DFT results

amorphous Ga-Zn oxide (Ga:Zn = 2:1), O atom (bonded to 1 Ga and 3 Zn; 2.68 Å from the defect) at an O vacancy holding one H (charge -1; as H on metal; the missing O was bonded to 2 Ga and 2 Zn; nearest metals Ga at 1.8 Å, Zn at 2.1 Å, Zn at 2.1 Å, Ga at 2.4 Å and Ga at 3.3 Å) / r²SCAN (remark: not checked against measurements; a learned potential made the glass; metals trap two of the electrons; includes a lasting rearrangement of the glass; without the cell's charged background, about 0.2 eV higher per unit of positive charge; with the core hole its sign may differ) / initial-state contribution to the O 1s binding energy shift from the average over O atoms in the defect-free film -0.35 eV / initial-state O 1s core-level binding energy shift relative to the same atom in the defect-free structure 0.27 eV
gallium zinc oxide (amorphous, 1 Ga per 1 Zn), O atom (bonded to 2 Ga and 1 Zn; 3.77 Å from the defect) at an O vacancy holding two H (charge +2; as one H on metal and a hydroxyl; the missing O was bonded to 2 Ga and 1 Zn; nearest metals Ga at 1.5 Å, Zn at 2.4 Å, Ga at 2.5 Å, Zn at 3.1 Å and Zn at 3.3 Å) / r²SCAN (remark: not checked against measurements; a learned potential made the glass; without the cell's charged background, about 0.2 eV higher per unit of positive charge; with the core hole its sign may differ) / initial-state contribution to the O 1s binding energy shift from the average over O atoms in the defect-free film 0.21 eV / initial-state O 1s core-level binding energy shift relative to the same atom in the defect-free structure -0.07 eV
indium zinc oxide (amorphous, 2 In per 1 Zn), O atom (bonded to 2 In and 2 Zn; 3.05 Å from the defect) at interstitial H (charge +1; as a hydroxyl; nearest metals Zn at 2.3 Å, In at 2.6 Å, In at 2.7 Å, In at 2.8 Å and In at 3.0 Å) / r²SCAN (remark: not checked against measurements; a learned potential made the glass; without the cell's charged background, about 0.2 eV higher per unit of positive charge; with the core hole its sign may differ) / initial-state contribution to the O 1s binding energy shift from the average over O atoms in the defect-free film 0.15 eV / initial-state O 1s core-level binding energy shift relative to the same atom in the defect-free structure 0.23 eV
a-InGaZnO (In:Ga:Zn = 1:4:1), O atom (bonded to 1 In, 2 Ga and 1 Zn; 3.99 Å from the defect) at interstitial H (charge -1; as H on metal; nearest metals Ga at 1.7 Å, Zn at 1.9 Å, Zn at 2.6 Å, Ga at 3.1 Å and Ga at 3.3 Å) / r²SCAN (remark: not checked against measurements; a learned potential made the glass; usually not the lowest form at this charge; without the cell's charged background, about 0.2 eV higher per unit of positive charge; with the core hole its sign may differ) / initial-state contribution to the O 1s binding energy shift from the average over O atoms in the defect-free film 0.74 eV / initial-state O 1s core-level binding energy shift relative to the same atom in the defect-free structure 0.05 eV